First-principles data

formula; space group; functional; remark; formation energy [eV/atom]
Pb3SnSTe3; P4/mmm; LDA; -; -0.4
Ta3CrC2; P6_3/mmc; AM05; -; -0.3
Sn5OSe4; I4/mmm; PBEsol; -; -0.5
CrPC; R-3m; PET-OMat-S (machine-learned potential); doubtful: it includes the strain energy of another functional's geometry; 0.4
Ag3CuCo2Sn2; P-4m2; LDA; doubtful: it includes the strain energy of another functional's geometry; 0.1
NiCu8Pt3; I-4m2; PBEsol; -; -0.1
V4InC3; P63/mmc; MACE-MPA-0 (machine-learned potential); -; -0.5
VPt2Si3; Pmc21; PBE; doubtful: it includes the strain energy of another functional's geometry; -0.6
LaTi2BiO6; R32; PBE; -; -2.6
InGaN2; P3m1; revPBE; -; -0.1
ZrVH3; Cmcm; optB88-vdW; doubtful: it includes the strain energy of another functional's geometry; -0.3
Ag2BiAsSnS6; P312; LDA; -; -0.3